py-sc-fermi, on r2SCAN's energies with HSE06's band edges run on In2O6W (P212121) (remark: perhaps far too low) finished: log₁₀ of the hole density p (cm⁻³) at 700 K = 2.2
py-sc-fermi, on r2SCAN's energies with HSE06's band edges run on In2Ge2O7 (Fd-3m), put: acceptor, on: cation, density: 19, kelvin: 700, level: hse06-edges, depth: 1.3 (remark: with a chosen level of 1.3 eV) finished: log₁₀ of the hole density p (cm⁻³) at 700 K = 8.7, Fermi energy E_F above the valence band maximum at 700 K = 1.81 eV
py-sc-fermi, on r2SCAN's energies with HSE06's band edges run on ZnSc2O4 (Fd-3m) (remark: or less) finished: log₁₀ of the hole density p (cm⁻³) at 700 K = 8.2
py-sc-fermi, on r2SCAN's energies with HSE06's band edges run on bixbyite indium(III) oxide (Ia-3), put: acceptor, on: cation, density: 19, kelvin: 700, level: hse06-edges finished: log₁₀ of the hole density p (cm⁻³) at 700 K = 11.8, Fermi energy E_F above the valence band maximum at 700 K = 1.38 eV